The etch step (*O)Si(OH)3 + H3PO4(g) → *OH + Si(OH)3(OPO(OH)2)(g) (H3PO4 breaking the last Si-O back bond; once the site has reacted with 2 H2O) on α-cristobalite SiO₂(101) at a single-silanol coverage of 4.9 groups/nm² (1.63 nm² surface cell) was studied in r2SCAN+rVV10, where its new O-H bond length in the product equals 0.97 angstrom.